[DFT-r2SCAN] melt-quenched amorphous InGaZnO4 (quench rate 270 K/ps), O atom (of a hydroxyl; neighbours Ga at 2.00 Å (which has 4 O), Zn at 2.04 Å (4 O), Zn at 2.10 Å (4 O); H at 0.983 Å; 0.98 Å from the defect) at interstitial H (charge +1; as a hydroxyl; nearest metals Ga at 2.4 Å, Zn at 2.4 Å, Zn at 2.6 Å, Zn at 2.9 Å and Zn at 3.2 Å) (remark: such values missed their lab check; a learned potential made the glass; the sign means little, as η is near 1): quadrupole coupling C_Q of ¹⁷O = -5.48 MHz, field-gradient asymmetry η = 0.89